Within r2SCAN meta-GGA, Ti6NiCd2 (space group I4/mmm) is found to have an E_form of -0.10 eV/atom.
W31N48 (space group P-31m) was studied in r2SCAN meta-GGA, where its E_form equals -0.47 eV/atom.
Within r2SCAN meta-GGA, SmTc2Si2 (space group I4/mmm) is found to have a crystallographic density D_x of 7.65 g/cm^3, an energy above the convex hull of competing phases of 33 meV per atom and a total DOS at the Fermi energy of 0.87 per eV per atom.
Tl2Nb4O11 (space group C2/c) was studied in r2SCAN+rVV10, where its K_0 equals 63 GPa.
MnFeAl3Si (space group Amm2) was studied in r2SCAN meta-GGA (remark: the magnetic order is undecided), where its net spin moment equals 0.00 Bohr magnetons per atom.
SrZn4 (space group I4/mmm) was studied in r2SCAN meta-GGA, where its net spin moment equals 0.00 Bohr magnetons per atom.
A (102) slab of Sn7Pt4Mg (space group I-42m, #121) was studied in DFT (PBEsol), where its specific surface energy equals 0.87 J/m2.
Within r2SCANh, ErB3C3 (space group P-62m) (remark: 4f levels left out) is found to have a calculated E_g (direct) of 1.48 eV and a calculated band gap including spin-orbit coupling of 0.89 eV.